Simulation summary

- diffusion of the Si self-interstitial along the coincidence interface of tetragonal MoSi2(110) with TiN(001), commensurate 6:12 interface supercell, rotated 1.7°, TiN strained 2.7%/-3.8%: RPBE (remark: the same calculation in r2SCAN missed its lab check; an idealized interface) migration barrier (along [-111]) 1.01 eV, migration barrier (in the plane, perpendicular to [-111]) 1.01 eV, migration barrier in the easiest direction minus the bulk's 0.63 eV, migration barrier in the easiest direction minus the bulk's, plus the segregation energy -2.87 eV
- Si₂Ge≡Ge• centre near the SiO2/relaxed Si0.5Ge0.5(001) interface, 0.5 Å into the Si0.5Ge0.5 from interface 2, total charge 0, reaction: Ge-H + H′2 → Ge-H′ + HH′: r²SCAN+rVV10 (remark: one path at one site in one model; the same calculation in HSE06 missed its lab check) energy of the initial state relative to the neutral passivated site alone and H2 in the gas 0.16 eV, energy of the transition state relative to the neutral passivated site alone and H2 in the gas 2.30 eV, energy of the final state relative to the neutral passivated site alone and H2 in the gas 0.16 eV
- In-Ga-Zn oxide (amorphous, 3:1:1 metal atomic ratio), In atom (bonded to 6 O; 3.91 Å from the defect) at an O vacancy (charge +2; the missing O was bonded to 1 In and 2 Ga; nearest metals Ga at 2.1 Å, Ga at 2.2 Å, In at 2.8 Å, In at 3.4 Å and In at 3.5 Å): LAK on r²SCAN geometries (remark: such values missed their lab check, which had only other elements; a learned potential made the glass) quadrupole coupling C_Q of ¹¹⁵In -186 MHz
- free-standing Hf0.5Zr0.5O2 slab (parent phase: polar orthorhombic Pca21, orientation: (001), cation layers: 6), polar axis c, Hf and Zr in alternating planes, 1×2 cell, with 2 OH⁻ on the positive face and 2 H⁺ on the negative face, doped with 1 Ca for Hf and 1 O vacancy per 53 Å² cell, dopants in the outermost cation layer at the negative face: r²SCAN on r²SCAN+rVV10 geometries (remark: the same calculation in r2SCAN+rVV10 missed its lab check; includes a rearrangement of a face with the dopants in the middle) segregation energy from the film's middle (negative if favorable) -0.941 eV per Ca
- clean Au(111) surface after uptake of 1.1 Cl atoms/nm², removal of one surface atom as AuCl(g), in-plane supercell area: 0.87 nm2: r²SCAN+rVV10 (remark: not checked against measurements; an upper bound) removal energy (at the easiest site found, with any ligands taken from the surface) 4.15 eV
- F-43m InAs with [Hg_In] = 1.1×10²¹ cm⁻³ (6.25% of In sites), neutral dopants in a periodic supercell, lattice constants fixed at the undoped r2SCAN+rVV10 values, without SOC: TASK on r²SCAN geometries (remark: not checked against measurements) Fermi level below the valence band edge 0.261 eV, Fermi level below the conduction band edge 0.782 eV
- clean InSb (110), reaction Ga(CH3)3(g) → Ga(CH3)2* + CH3* (dissociative adsorption; Ga(CH3)2 goes to the Sb atom and CH3 to the In atom) at two bonded surface atoms (bare In and bare Sb), 1.80 nm² simulation cell: transition-state theory on RPBE//r²SCAN+rVV10 (remark: r2SCAN+rVV10 missed its lab check on barriers) log10 of the rate of crossing the barrier in s⁻¹ (from the gas at 1 Torr, per free site, 300 °C) -6.2, log10 of the rate of crossing the barrier in s⁻¹ (from the gas at 1 Torr, per free site, 400 °C) -5.3, log10 of the rate of crossing the barrier in s⁻¹ (from the gas at 1 Torr, per free site, 500 °C) -4.6
- amorphous In-Ga-Zn oxide (In:Ga:Zn = 4:1:1), O atom (bonded to 3 In and 1 Ga; 2.96 Å from the defect) at an O vacancy (charge 0; the missing O was bonded to 2 In and 1 Ga; nearest metals In at 1.3 Å, In at 1.9 Å, Ga at 2.6 Å, Zn at 3.1 Å and In at 3.9 Å): HSE06 on r²SCAN geometries (remark: such values missed their lab check; a learned potential made the glass) quadrupole coupling C_Q of ¹⁷O 3.89 MHz